Computed values

NiAlTeO$_{6}$ in No. 102 / r²SCAN / mean spins with what they induce (Ni): 0.95 μB
RbMgZnF$_{6}$ in No. 74 / r²SCAN / mean spins with what they induce (Zn): 1 μB
Ra$_{2}$CuHgO$_{4}$ in No. 123 / r²SCAN / mean spins with what they induce (Cu): 0.60 μB
K$_{3}$GdSb$_{2}$O$_{6}$ in No. 164 / r²SCAN / mean spins with what they induce (Gd): 7 μB
ruthenarsenite (RuAs) / r²SCAN / mean spins with what they induce (Ru): 0.32 μB
Rb$_{3}$PbNi$_{2}$F$_{9}$ in No. 164 / r2SCAN+U / mean spins with what they induce (Ni): 2 μB
TlCrHfSe$_{4}$ in No. 10 / r2SCAN+rVV10 / mean spins with what they induce (Cr): 3 μB
NiIr$_{2}$Cu in No. 12 / r²SCAN / mean spins with what they induce (Ni): 0.77 μB / mean spins with what they induce (Ir): 0.33 μB
RaLaZnRuO$_{6}$ in No. 8 / r²SCAN / mean spins with what they induce (Ru): 2.93 μB
PdGeF$_{6}$ in No. 163 / r²SCAN / mean spins with what they induce (Pd): 2 μB
TaCu2SmSr2O8 in P4/mmm / r²SCAN / mean spins with what they induce (Cu): 0.64 μB
Pb$_{4}$FeSb$_{3}$O$_{13}$ in No. 160 / r2SCAN+U / mean spins with what they induce (Fe): 5 μB